Calculated properties

Task: estimate the r2SCAN+rVV10 result for the reaction O-H* + RuCp2 → O-Ru(C5H5)* + CpH (RuCp2 = bis(cyclopentadienyl)ruthenium) on amorphous HfO2 with 6.7 OH per nm² (1.19 nm² cell) (remark: one patch of a glass that a learned potential made).
Answer: dTS(H–C) of the bond formed in the reaction 1.12 Å, dTS(Ru–O) of the bond formed in the reaction 2.84 Å, dTS(O–H) of the bond cleaved in the reaction 1.97 Å, smallest of the 5 scissile ruthenium–carbon bond distances at the transition state 2.18 Å, longest ruthenium–carbon distance in the transition state among the 5 such bonds broken in the reaction 2.42 Å and minimum possible magnitude of the transition state's imaginary frequency 190 1/cm

Task: estimate the r2SCAN+rVV10 result for the reaction O-AlMe2* → O-Al(CH2)* + CH4 (hydrogen transfer between ligands; following O-H* + AlMe3 → O-AlMe2* + CH4; the grafted Al is bonded to one O and one OH of the surface) on OH-terminated α-cristobalite SiO₂(101), 4.9 single SiOH/nm² (1.63 nm² cell).
Answer: d(H–C) at the TS (bond formed) 1.36 Å, d(C–H) at the TS (bond cleaved) 1.75 Å, d(Al–C) at the TS (bond cleaved) 2.17 Å and lower bound on the imaginary mode frequency at the first-order saddle point 1234 1/cm

Task: estimate the r2SCAN+rVV10 result for the reaction C5H14NSi* + H2O → SiMe3(NMe2) + OH* at a full inhibitor layer of (dimethylamino)trimethylsilane (bound by SiMe3(NMe2) → SiC5H14N* + ½ H2; 1.9 per nm²) on clean ruthenium (0001) surface (1.57 nm² cell).
Answer: dTS(H–C) of the bond formed in the reaction 1.37 Å, dTS(O–H) of the bond cleaved in the reaction 1.30 Å, smallest of the 3 scissile carbon–ruthenium bond distances at the transition state 2.44 Å, longest carbon–ruthenium distance in the transition state among the 3 such bonds broken in the reaction 3.33 Å, dTS(N–Ru) of the bond cleaved in the reaction 2.33 Å and minimum possible magnitude of the transition state's imaginary frequency 1351 1/cm